V5Ge2B in I4/mcm, (321) surface
functional: r²SCAN
surface energy per unit area: 2.40 J/m²

Sb3Se2 in C2/m, (201) surface
functional: r2SCAN+rVV10
vacuum work function: 4.62 eV

Cd5SeS4 in I-4, temperature: 300
functional: derived from AMSET without the carriers' screening of phonons (r2SCAN's bands fitted to HSE06's, with spin-orbit coupling), and from the phonons' Boltzmann equation (r2SCAN+rVV10)
maximum p-type thermoelectric figure of merit at 600 K (κ_L scaled from 300 K): 0.185

TiTa6W5 in Immm
functional: r²SCAN
bulk modulus B_0: 238 GPa

FeV in Fd-3m, (111) surface
functional: r²SCAN
vacuum work function: 3.81 eV

Cu2CaO3 in Cmmm
functional: r2SCAN+U
bulk modulus B_0: 120 GPa

bcc Fe in Im-3m, (321) surface
functional: r²SCAN
surface energy per unit area: 2.61 J/m²
lab value: Fe (Im-3m): mean surface energy = 2.1 J/m² (generally measured just below the melting point)

spinel Mg2GeO4
functional: Slack's formula on r2SCAN's elastic constants
phonon thermal conductivity at T = 300 K (Slack model): 21.4 W/m·K

Rh4SrSb2 in P42/mnm
functional: r2SCAN+rVV10
E_f: -0.55 eV per atom

Fe2AsP in Pmc21
functional: r²SCAN
crystal density: 7.14 g/cm^3
ΔE vs. competing phases: 50 meV atom⁻¹
atomization energy per atom: 4.13 eV per atom
density of states at the Fermi level: 0.09 per eV per atom

BiRbO2 in C2/c
functional: r2SCAN+rVV10
E_f: -1.51 eV per atom

ScSi in Pnma, (211) surface
functional: r²SCAN
vacuum work function: 3.78 eV

Ni4Fe5 in I4/mmm
functional: r²SCAN
average volume per atom: 11.3 Å3/atom

BaC4O4 in I4/mcm, (100) surface
functional: r2SCAN+rVV10
surface energy per unit area: 0.44 J/m²

Pt8PrP2 in C2/m, (11-2) surface
functional: r²SCAN
vacuum work function: 4.86 eV

Pt3ZnO6 in Cmmm, bands: r2scan, direction: fastest, kelvin: 300, field: 300, length: 50
functional: Monte Carlo on r2SCAN's valleys
remark: with couplings borrowed from higher states
electron drift velocity at 300 kV/cm: 0.33 10⁷ cm/s
average electron energy at 300 kV/cm: 0.056 eV
electron v_avg from x = 0 to 50 nm under an applied field of 300 kV/cm: 0.32 10⁷ cm/s
Monte Carlo electron mobility along the field: 16 cm² V⁻¹ s⁻¹

Tb3Ni4Si4 in Immm
functional: r²SCAN
average volume per atom: 16.6 Å3/atom

Ga4GeSb2Se in I-4
functional: HSE06
calculated direct gap E_g^dir: 0.82 eV

PbTiB2O6 in R-3
functional: r²SCAN
E_f: -2.58 eV per atom

Zr3Al in P63/mmc
functional: r²SCAN
E_f: -0.30 eV per atom

GaZn2AgS4 in I-42m
functional: derived from AMSET without the carriers' screening of phonons (r2SCAN's bands fitted to HSE06's, with spin-orbit coupling), and from the phonons' Boltzmann equation (r2SCAN+rVV10)
maximum p-type thermoelectric figure of merit at 600 K (κ_L scaled from 300 K): 0.306

CdI2-type SiS2
functional: evGW0
calculated E_g: 2.80 eV

Tl2P2S6 in Immm
functional: Boltzmann equation in r2SCAN+rVV10
relative coherence contribution to the lattice thermal conductivity at 300 K (BTE, r2SCAN): 22.54 %
κ_L anisotropy (max/min) at 300 K from the r²SCAN phonon BTE: 1.44
smallest principal value of the lattice thermal conductivity tensor at 300 K from the Boltzmann transport equation with r²SCAN: 0.37 W/m·K
average relative linewidth ⟨Γ/ω⟩ at 300 K from the r2SCAN phonon Boltzmann equation: 7.38 %
orientation-averaged phonon thermal conductivity at 300 K from r²SCAN Boltzmann transport calculations: 0.46 W/m·K

BiAgCs2Br6 double perovskite
functional: r2SCAN+rVV10, without spin-orbit coupling, over all directions
electron effective mass: 0.30 m_e

Ga3Pd2Li3 in R3m
functional: r²SCAN
electrical resistivity of a square nanowire 8 nm wide at 300 K (r2SCAN, with any SOC correction): 20.8 μΩ·cm
electron transport relaxation time τ_tr at 300 K (Drude model, r2SCAN, incl. any SOC correction): 8.4 fs
ρ_ph(77 K) from Ziman's formula (r2SCAN, with any SOC correction): 2.16 μΩ·cm
r²SCAN intraband plasma frequency with spin-orbit coupling correction, if any: 6.93 eV
relative increase in electron-phonon resistivity with temperature at 300 K in r²SCAN (spin-orbit correction included, if any): 0.362 % per K
resistivity along the most resistive direction divided by that along the least resistive (r²SCAN, any spin-orbit correction included): 1.32

SiAs2Te4 in R-3m
functional: HSE06
calculated E_g: 0.00 eV

Cd5Se4S in I-4
functional: r2SCAN+rVV10
bulk modulus B_0: 56 GPa

brownmillerite In2Ba2O5
functional: G0W0@r2SCAN
G₀W₀ conduction-band complexity factor: 1
smallest principal electron effective mass (G₀W₀): 0.25 m_e
electron effective mass m* from one-shot GW along the axis of largest mass: 0.28 m_e
assured Fermi surface complexity factor for electrons from G0W0: 1
assured G0W0 electron DOS effective mass: 0.26 m_e

Al2Pd2La in P4/nmm, (201) surface
functional: r²SCAN
vacuum work function: 3.57 eV

Sn2InTe3 in P-3m1
functional: r²SCAN
bulk modulus B_0: 44 GPa

luzonite-type GaIn3As4 in P-43m, (331) surface
functional: r2SCAN+rVV10
remark: may be polar
surface energy per unit area: 0.88 J/m²

Bi4SiTe7 in P-3m1, start: r²SCAN
functional: GW (G0W0@r2SCAN)
calculated E_g: 1.01 eV